Computed values

Compound & Space group & System & Theory & Remark & Result & experiment \\
\hline
Pd$_{4}$Au$_{3}$In$_{2}$ & No. 12 & neutral palladium vacancy (VPd) (next to 6 Au, 3 In and 3 Pd), 36-atom supercell & PBEsol & - & average DOS within approximately ±0.4 eV of the Fermi level 0.353 states/eV per atom & - \\
CoAgCu$_{5}$ & No. 160 & (11$\bar{2}$0) surface, 6.5 Å thick & LDA & - & net magnetic moment μ 0.24 μB/atom & - \\
TiV5 & Cmmm & (100) surface, 8.6 Å film & optB88-vdW & - & E$_{vac}$ − E$_{F}$ 4.35 eV & - \\
TaMoS$_{4}$ & No. 160 & iron dopant on a tantalum site (FeTa), 1-in-4 replacement & r²SCAN+D3(BJ) & - & cell parameter a 3.212 Å; lattice constant c 36.43 Å; ⟨d$_{NN}$⟩ (dopant site, 6-fold coordination) 2.330 Å; volumetric strain based on volume per atom -2.248 % & - \\
HNiOCl & No. 186 & - & r2SCAN & - & cell volume per atom 12.3 Å³/atom & - \\
Ca$_{2}$PF & No. 59 & (010) surface, 8.5 Å thick & r2SCAN & - & surface energy γ 0.82 J/m2 & - \\
Zn$_{8}$SSe$_{7}$ & No. 1 & neutral zinc vacancy (VZn) (site 4 of 6), 32-atom supercell & r²SCAN+rVV10 & doubtful: the moment doesn't fit the electron count, so bands are partly filled on this k-mesh & net spin magnetisation per cell 0.616 Bohr magnetons; highest spin magnetic moment among all atomic sites 0.141 Bohr magnetons & - \\
Cs4KH5 & - & (11-20) film, about 9 Å thick (on the ordered crystal's own axes), with Tl for the outermost Cs & BEEF-vdW & - & conduction band minimum below the vacuum level 2.36 eV & - \\
ZnTe (zinc telluride) & No. 129 & - & r²SCAN+rVV10 & - & second-order elastic constant C$_{44}$ 13.45 GPa; Poisson's ratio (Hill) 0.231 & ZnTe (F-43m): Poisson's ratio 0.31 \\
Nb3W2Mo4 & P-3m1 & (10-10) surface, 15.5 Å film & PBEsol & - & theoretical energy gap 0.00 eV & - \\
Ga$_{3}$AlSe$_{4}$ & No. 156 & - & rVV10 & - & formation energy -0.60 eV/atom & - \\
LaAu$_{5}$Ga$_{2}$Sn & No. 123 & zinc dopant on a gallium site (ZnGa), 1-in-8 replacement & r²SCAN+SOC & - & substitution energy 0.27 eV & - \\
Sr3CaGe2S8 & C2 & - & HSE06 & - & average bond length from Ca to its 6 closest atoms 2.903 Å; average bond length from Sr to its 6 closest atoms 3.009 Å & - \\
Cu$_{2}$HgSiS$_{4}$ & No. 121 & (100) surface, 13.5 Å thick & HSEsol+SOC & doubtful: the gap is so narrow that the bands may be crossed or inverted & theoretical minimum direct band gap 0.122 eV & - \\
MoSi$_{3}$C$_{4}$ & No. 8 & (010) surface, 4.6 Å thick & LDA & - & theoretical energy gap 0.00 eV & - \\
Na2HgBr4 & Cmmm & neutral Br vacancy (5-fold site), 28-atom cell, from the pure elements & PBEsol & - & ΔE$_{f}$ 2.63 eV & - \\
NbWMo2 & P4/mmm & neutral Mo-on-Nb antisite, 32-atom cell & r²SCAN-L & - & average DOS within approximately ±0.4 eV of the Fermi level 0.496 states/eV per atom & - \\
Ta3Ru4Al & P4/mmm & - & r2SCAN & - & cell volume per atom 15.2 Å³/atom & - \\
Sc$_{2}$NiIn$_{2}$Sn$_{4}$ & No. 65 & (110) surface, 12.4 Å thick & HSE06 & - & average DOS within approximately ±0.2 eV of the Fermi level 0.382 states/eV per atom & - \\
ZrSnPt2S8 & P-3m1 & neutral Pt-on-S antisite (site 2 of 4), 36-atom cell & N12-SX & - & theoretical widest DOS gap near the Fermi level E$_{F}$ 1.276 eV; theoretical E$_{gap}$ (HOMO-LUMO) 1.276 eV & - \\
ZrTi2Pt3Si3 & P3m1 & - & HSE06 & - & theoretical widest DOS gap near the Fermi level E$_{F}$ 1.785 eV; theoretical E$_{gap}$ (HOMO-LUMO) 1.785 eV & - \\
AlAs (aluminium arsenide) & - & tin dopant on an aluminum site (SnAl), 6.25% Sn doping & MS2 & doubtful: the moment doesn't fit the electron count, so bands are partly filled on this k-mesh & net spin magnetisation per cell 0.703 Bohr magnetons; highest spin magnetic moment among all atomic sites 0.110 Bohr magnetons & - \\
Ir (iridium) & - & - & v2-sregTM & - & average DOS within approximately ±0.2 eV of the Fermi level 0.922 states/eV per atom; mean Fermi velocity ⟨v$_{F}$⟩ 7.791 10⁵ m/s & - \\
Mg$_{5}$Rh$_{6}$Si & No. 65 & (010) surface, 12.9 Å thick & r2SCAN & doubtful & average DOS within approximately ±0.2 eV of the Fermi level 0.500 states/eV per atom & - \\
Ag$_{6}$ZnSn$_{2}$ & No. 71 & (110) surface, 5.7 Å thick & HSE06 & - & E$_{vac}$ − E$_{F}$ 4.40 eV & - \\
La4SnAsS2 & P2/m & neutral H interstitial, 32-atom cell & HISS & - & average DOS within approximately ±0.4 eV of the Fermi level 0.224 states/eV per atom & - \\
Cs$_{2}$NH$_{5}$ & No. 8 & (010) surface, 10.9 Å thick & r2SCAN & - & surface energy γ 0.16 J/m2 & - \\
cubic perovskite BaNbO$_{3}$ & - & manganese dopant on a niobium site (MnNb), 12.5% Mn doping & r2SCAN & doubtful & net spin magnetisation per cell 3.402 Bohr magnetons & - \\
Cu2ZnGa2Se3S2 & Cm & - & MACE-MPA-0 (machine-learned potential) & - & formation energy -0.56 eV/atom & - \\
BaSiF6 & R-3m & (11-20) surface, 10.8 Å film & HSEsol+SOC & - & E$_{vac}$ − E$_{VBM}$ 10.34 eV & - \\
Zr$_{2}$Ni$_{2}$Sn & No. 136 & neutral nickel vacancy (VNi), 40-atom cell, chemical potentials of the pure elements & SevenNet-l3i5 (machine-learned potential) & - & ΔE$_{f}$ 1.18 eV & - \\
InAl4As2Sb3 & Cm & (010) surface, 6.4 Å film & r2SCAN & - & E$_{vac}$ − E$_{VBM}$ 5.27 eV & - \\